| Crystal | Space group | Theory | Remark | Energy of formation [eV per atom] |
|---|---|---|---|---|
| NbMoSe4 | Cm | LDA | doubtful: it includes the strain energy of another functional's geometry | -0.79 |
| MoW₂Nb₂S₁₀ | Cm, #8 | MACE-MPA-0 (machine-learned potential) | doubtful: it includes the strain energy of another functional's geometry | -0.90 |